DFT results

## In3Ga2Al4As9 (space group Imm2, no. 44)
hybrid DFT (HSE06) results
theoretical least direct gap: 1.54 eV
theoretical band gap with spin-orbit coupling: 1.45 eV